DFT results

| crystal | space group | case | method | CBM depth below vacuum [eV] |
|---|---|---|---|---|
| Ga₄SSe₃ | - | neutral vacancy on the sulfur sublattice in a sheet, 32 atoms per supercell | HSE06@PBE | 4.28 |
| (010)-oriented AlAs₃GaIn₃N₂ surface | Cm, no. 8 | 3.9 Å thin film | HSE03 | 3.47 |